Calculated properties

crystal, symmetry, case, method, frequency at 50% cumulative lattice thermal conductivity for 100 nm grains [cm-1], frequency at 90% cumulative lattice thermal conductivity for 100 nm grains [cm-1]
HfSnS4, P2/m, at 300 K, r2SCAN+rVV10, 59, 131
GaCrMoO6, P42nm, 600 K, r2SCAN+U, 111, 276
Ba3AlP3, Cmce, 300 K, r2SCAN+rVV10, 36, 90
Cs4Co3F10, P-1, 300 K, r2SCAN+U, 32, 180
ThNBr, P4/nmm, at 300 K, r2SCAN+rVV10, 87, 441
TlGdSe2, R-3m, 600 K, r2SCAN+rVV10, 53, 144
AgMgRhF6, P-31c, 600 K, r2SCAN meta-GGA, 54, 225
Al4SiO8, C2/m, 300 K, r2SCAN meta-GGA, 196, 381
CaBiO3, R3, 300 K, r2SCAN meta-GGA, 54, 186
La2HfO5, Pnma, 300 K, r2SCAN meta-GGA, 77, 401
pyrochlore Sm2Sn2O7, -, 600 K, r2SCAN meta-GGA, 56, 255
CaMg2MnS4, I4/mmm, 300 K, r2SCAN meta-GGA, 138, 264
CdAlSbS, R3m, 300 K, r2SCAN+rVV10, 55, 101
MgCoCr4O8, F-43m, at 600 K, r2SCAN+U, 113, 272
Ba2Ta15O32, R-3, 300 K, r2SCAN meta-GGA, 49, 180
Sr2Ni(SeO3)3, P-1, 300 K, r2SCAN+U, 41, 134
Ca6Te5, C2/m, at 600 K, r2SCAN+rVV10, 51, 90
layered double perovskite La2CuSnO6, -, 300 K, r2SCAN meta-GGA, 54, 312
monoclinic Y2MoO6, -, 600 K, r2SCAN meta-GGA, 70, 335
AuGaO2, R-3m, 300 K, r2SCAN meta-GGA, 102, 276
orthorhombic Ca2Si, Pnma, 600 K, r2SCAN meta-GGA, 72, 197
Ba6SbP3, P21/m, 600 K, r2SCAN+rVV10, 35, 79
Nd4N2Te3, Pnma, 300 K, r2SCAN+rVV10, 42, 414
β-Li2TiO3, C2/c, at 300 K, r2SCAN meta-GGA, 118, 298